Simulation summary

HfO<sub>2</sub> in Pbcn, +0.75% uniaxial strain parallel to [001] by SevenNet-0 (machine-learned potential) -> energy relative to the unstrained cell 0.454 meV/atom, uniaxial stress, positive in tension 1.566 GPa
SnGe4Se5 in Immm, -1% uniaxial strain along [001] by r2SCAN meta-GGA -> lattice constant a 4.040 Å, lattice constant b 5.712 Å, lattice constant c 20.02 Å, density 5.781 g/cm³, mean distance to the nearest neighbour 2.789 Å, shortest distance from Se to its first shell of neighbours 2.764 Å
Cu8Ti3 in C2/m by EAM (force field) (remark: without LO-TO splitting) -> top optical phonon 300 cm-1
AgIn<sub>2</sub>Pt<sub>3</sub> in P4/mmm by PET-MAD-S 1.6 (machine-learned potential) -> bulk modulus 141 GPa
Ni<sub>7</sub>Pt in P-6m2, +1% uniaxial strain parallel to [11-20] by DFT (PBEsol) -> lattice constant a 5.002 Å, lattice constant c 4.084 Å, density 11.29 g/cm³, mean distance to the nearest neighbour 2.474 Å, shortest distance from Pt to its first shell of neighbours 2.500 Å, longest distance from Pt to its first shell of neighbours 2.527 Å
Ag<sub>2</sub>AuSb<sub>4</sub> in C2/m, -1% isotropic strain within the (001) plane by DFT (PBEsol) -> density of states within about 0.2 eV of the Fermi level 0.502 states/eV per atom, energy relative to the unstrained cell 0.991 meV/atom, mean in-plane stress, positive in tension -0.482 GPa
CoCrRhSe4 in Cm, spins parallel by AM05 -> largest spin moment on one atom 2.371 μB
Ni3Ag7 in C2/m by r2SCAN meta-GGA -> volume 15 Å³/atom
SrAuAl2Ge in I4mm, at 1.5 GPa by r2SCAN meta-GGA -> volume 20 Å³/atom
Co<sub>5</sub>Fe<sub>2</sub>Ni in I4/mmm, -3% uniaxial strain parallel to [001] by DFT (PBEsol) -> net moment 1.7 μB/atom
Sr3Fe2O4I2 in I4/mmm by HSEsol -> largest spin moment on one atom 3.690 μB
MgCdZn2O4 in I-4m2 by HSE06 hybrid DFT -> calculated smallest direct gap 3.604 eV
BaGa<sub>5</sub>Ru<sub>2</sub> in Immm by DFT-LDA -> calculated band gap 0.0 eV
MnTi2Se4 in C2/m, spins parallel by AM05 -> net moment 0.5 μB/atom
Cu<sub>2</sub>O<sub>5</sub>Sr<sub>2</sub> in Pbam, -2.4% uniaxial strain parallel to [100] by PET-OMAD-S (machine-learned potential) -> energy relative to the unstrained cell 2.736 meV/atom, uniaxial stress, positive in tension -3.020 GPa
Ba<sub>2</sub>LaNbO<sub>6</sub> in C2/m by SevenNet-l3i5+D3(BJ) (machine-learned potential) -> energy of formation -3.1 eV/atom